Calculations on KNaSnF6 [P312] (on the lattice of KNaTiF6) with DFT (r2SCAN) yield an average nearest-neighbor distance of 2.073 Å and an average of the 6 shortest interatomic distances from the Sn site of 1.972 Å.
Calculations on SiGe3C6 [Cm] with hybrid DFT (HSE06) yield a density of 5.040 g cm⁻³, an average nearest-neighbor distance of 1.750 Å, a unit-cell parameter a of 15.70 Å, a b lattice parameter of 3.078 Å, a c-axis length of 4.514 Å and a β (conventional cell) of 106.1 deg.
With hybrid DFT (HSE06), we obtain for BiSc2AlN4 [Pmmm] a computed bandgap energy of 0.00 eV.
Calculations on Ti4C3O [Cmmm] with DFT (PBEsol) yield a near-Fermi-level density of states (DOS, window half-width ≈ 0.2 eV) of 0.315 states/eV per atom.
Calculations on TaAgAl [I4mm] with HSE03 yield a V/N of 16.7 Å³/atom.
Calculations on AgCuZn2 [P4/mmm] with DFT (r2SCAN) yield a near-Fermi-level density of states (DOS, window half-width ≈ 0.2 eV) of 0.234 states/eV per atom, a Fermi velocity averaged over the Fermi surface of 12.56 10⁵ m/s, a Drude plasma energy ħω_p averaged over directions of 9.107 eV, a bare in-plane plasma frequency ωp,ab of 9.316 eV, an ωp ∥ c of 8.675 eV and a ρ × λ (directional average) of 8.209 10⁻¹⁶ Ω m².
Calculations on Au2NiIn [I4/mmm] with DFT (PBEsol) yield an incompressibility of 154 GPa.
With PBE0, we obtain for Ru3As7P5 [P1] (+1% uniaxial strain along [010]) a computed direct band gap of 2.384 eV.